We ran DFT-PBE on the (010) surface plane of MnP-type platinum monosilicide (d_slab = 7.2 Å) and found that its N(E) within ~0.4 eV of E_F is 0.395 states/eV per atom.
When a neutral Nb vacancy (next to 2 C and 4 N) in Ti3Nb2CN4 [Cm] (30-atom cell) is calculated with DFT-r2SCAN, the N(E) within ~0.4 eV of E_F is 0.311 states/eV per atom.